formula, space group, case, theory, remark, isotropic ²⁷Al hyperfine coupling a [MHz], axial ²⁷Al hyperfine coupling b (A∥ = a + 2b) [MHz]
wurtzite AlN, P63mc, "Si on Al's site next to Ti on Al's site, charge +1, spin 1/2, about C1 symmetry, nucleus: Al with 4 N at 1.88 to 1.89 Å, 3.13 Å from the atom with the most spin", HSE06 hybrid DFT, the isotropic part lacks core polarization, 8.72, 1.11
alpha-aluminum oxide, -, "carbon atom occupying an oxygen lattice site paired with a carbon atom occupying an oxygen lattice site (C_O–C_O), charge 0, spin 1, about C1 symmetry, nucleus: Al with 5 O at 1.86 to 2.06 Å, 3.28 Å from the atom with the most spin", HSE06 hybrid DFT, the isotropic part lacks core polarization, 30.5, 4.08